At the r²SCAN+rVV10 level, the (100) surface of PbPo (space group Fm-3m) (ending in PbPo over PbPo, from the bulk band edges) shows an electron affinity of 4.18 eV.
At the r2SCAN level, the (001) surface of Hf3GeO8 (space group I-42m) (ending in 2 O over 2 Hf, from the bulk band edges) shows an electron affinity of 2.93 eV.
According to r²SCAN+U, the (100) facet of Cd2Mn3O8 (space group #12) (outermost layer Cd, subsurface 4 O, from the bulk band edges) has an electron affinity of 3.30 eV.
According to r²SCAN+rVV10, the (001) facet of F2O6S2Sn (space group #14) (outermost layer O, subsurface F, from the bulk band edges) has an electron affinity of 3.29 eV.
At the HSE06 level, the (101) facet of ClCsF3Sb (space group #121) (outermost layer half a plane of F, subsurface half a plane of F and F, from the bulk band edges) shows an electron affinity of 2.51 eV.
According to HSE06, the (110) facet of Mg3N2 (trimagnesium dinitride) (space group #206) (outermost layer Mg2N, subsurface Mg2N2, from the bulk band edges) has an electron affinity of 2.17 eV.
At the HSE06 level, the (102) surface of defect chalcopyrite CdGa2Se4 (space group I-4) (ending in Se over CdGa2Se3, from the bulk band edges) shows an electron affinity of 4.25 eV.
According to r2SCAN, the (131) facet of Ag2F2O6Se2Zr (space group #64) (outermost layer F, subsurface SeO2, from the bulk band edges) has an electron affinity of 3.68 eV.
At the HSE06 level, the (013) facet of BrDyS (space group #59) (outermost layer Br, subsurface Dy, Br, 2 S, Dy and Br, from the bulk band edges) (remark: 4f levels left out) shows an electron affinity of 3.56 eV.
At the r²SCAN+rVV10 level, the (100) surface of BaGa2Sb2 (space group Pnma) (ending in Sb over Ga, from the bulk band edges) shows an electron affinity of 4.37 eV.
At the HSE06 level, the (110) facet of F13KSb4 (space group #82) (outermost layer half a plane of K, subsurface F, from the bulk band edges) shows an electron affinity of 1.95 eV.
At the HSE06 level, the (101) facet of chalcopyrite copper gallium disulfide (space group #122) (outermost layer S, subsurface Ga, S and Ga, from the bulk band edges) shows an electron affinity of 3.86 eV.